r2SCAN+rVV10 with HSE06 band edges run on Al2Ag2Te3Se (C2), F dopant on a Se site finished: transition level above valence band (+1/-1) = 1.01 eV, transition level below conduction band (+1/-1) = 1.06 eV